Simulation summary

With PBEsol, we obtain for the (10-10) face of UPtSn (space group P-62m, no. 189) (19.0 Å thick layer) an average nearest-neighbor distance of 2.814 Å, an extent of the slab's atomic coordinates along the surface normal of 17.25 Å and a shortest interatomic distance d_min of 2.732 Å.
With HSE06, we obtain for a (001) slab of europium orthovanadate (around 11 Å in thickness) a magnetization M of 1.00 μ_B/atom.
With HSE06, we obtain for the (10-10) face of InGa3Al2N6 (space group P31m, no. 157) (14.5 Å thick layer) an electron affinity (EA) of 3.50 eV.
With HSE06, we obtain for a (100) slab of CaMgBi (≈9-Å-thick layer with the outermost Ca substituted by Sr, indices in the ordered crystal's lattice basis) a theoretical energy band gap of 0.00 eV.